First-principles data

| formula | symmetry | case | theory | energy of substitution [eV] |
|---|---|---|---|---|
| Mg₅ZnGa₂ | P6₃/mmc | Ca_Mg (4-fold site), substituted fraction x = 1/30 | PET-MAD-S 1.6 (machine-learned potential) | -0.3 |